DFT results

| Crystal | System | Method | Remark | Minimum Al–Al distance within the cluster [Å] | Distance to the nearest surface S atom [Å] | Σq_Bader over the cluster atoms [e] | m_s of the cluster (Hirshfeld, net) [μ_B] | Cluster–substrate binding energy excluding the relaxation of the detached cluster (positive = bound) [eV] |
|---|---|---|---|---|---|---|---|---|
| 1T-HfS₂-monolayer-supported Al3 cluster | lowest flat-lying form | r2SCAN+rVV10 | the flat form isn't level | 2.68 | 2.40 | 2.73 | 0.0 | 3.41 |